formula & space group & case & lab value & method & calculated electronic band gap [eV] \\
\hline
Ba$_2$PbF$_6$ & Immm, no. 71 & - & - & HISS & 6.94 \\
(001)-oriented RhAg$_8$ surface & I4/mmm, no. 139 & 8.1 Å thick film & - & DFT-HSE06 & 0.00 \\
(11$\bar{2}$0)-oriented Ti$_4$SnPN$_2$ surface & P$\bar{6}$m2, no. 187 & 4.7 Å thick film & - & DFT-HSE06 & 0.00 \\
(100)-oriented SrRu$_2$GeAs surface & I4mm, no. 107 & 6.3 Å thick film & - & DFT-r2SCAN & 0.00 \\
La3GaSi & P21/m & (010) surface, 7.3 Å film & - & DFT-PBEsol & 0.00 \\
(110)-oriented WRu$_3$CoSi$_5$ surface & P4mm, no. 99 & 4.1 Å thick film & - & DFT-HSE06 & 0.00 \\
Al2Cu & P21/m & - & Al2Cu (Al2Cu type, I4/mcm): band gap 0 eV (a metal, no gap) & DFT-HSE06 & 0.00 \\
Ca2Pt2Pd2P3 & I-4m2 & (100) surface, 6.1 Å film & - & DFT-HSE06 & 0.00 \\
CoFe & Pm-3m & (110) surface, 7.9 Å film & bulk CoFe (phase not stated): band gap 0 eV (metallic, no gap) & TM & 0.00 \\
L21 Rh$_2$NiSn & - & - & - & HSE12 & 0.00 \\
MgZn2S2Te & Imm2 & (100) surface, 8.0 Å film & - & DFT-PBEsol & 1.77 \\
Sc$_2$Cu$_4$Al$_5$Ga & Cmmm, no. 65 & - & - & optB86b-vdW & 0.00 \\